First-principles data

With r2SCANh, we obtain for K2NiS2 (Immm) a formation enthalpy of -1.09 eV per atom.

With DFT (r2SCAN), we obtain for Hf3Zr3OsBi2 (P-62m) a crystal density of 11.71 g/cm³, an E_coh of 5.84 eV per atom and a DOS at E_F of 0.808 per eV per atom.

Calculations on lithium strontium chloride (Li3Sr2Cl7) (No. 12) with DFT-PBEsol yield a crystal density of 2.92 g/cm³.

Calculations on Bi2Te (P-3m1) with a learned potential, on a structure that the potential relaxed and DFT didn't yield a MLIP-relaxed volume (no DFT relaxation) of 33.13 A^3/atom, an E_f (MLIP energy and geometry, not DFT-relaxed) of 0.002 eV per atom and a ΔE_MLIP vs. competing phases (MLIP-relaxed, not DFT-relaxed) of 124 meV/atom.

Calculations on Li2HgAl intermetallic (No. 216) with DFT (r2SCAN) yield a volume of 16.3 A^3/atom.

With DFT (r2SCAN), we obtain for Li3NbO4 (I-42m) (remark: without LO-TO splitting) a highest phonon wavenumber at q = 0 (without LO–TO splitting) of 815 cm⁻¹.

Calculations on Cu2MnAl Heusler alloy (Fm-3m) with DFT (r2SCAN) yield a magnetic moment per atom of 0.94 Bohr magnetons per atom. Experimentally, Cu2MnAl (Fm-3m) has a saturation moment per atom of 0.9 μB.

Calculations on CaErMg2 intermetallic (No. 225) with DFT (r2SCAN) (remark: 4f moments left out) yield a magnetic moment per atom of 0.00 Bohr magnetons per atom.